Simulation summary

Formula  Space group  Functional  Result
rhombohedral MnNiF6  #148  MACE-MPA-0 (machine-learned potential)  Voigt–Reuss–Hill shear modulus 42.24 GPa; aggregate Young's modulus Y (VRH) 89.11 GPa; single-crystal elastic constant C11 78.05 GPa; single-crystal elastic constant C12 -17.16 GPa; single-crystal elastic constant C13 25.46 GPa; single-crystal elastic constant C33 105.3 GPa
tetragonal IrCoNi2Al4  #107  HSE06  density of states N(E) averaged over approximately EF ± 0.2 eV 0.239 states/eV per atom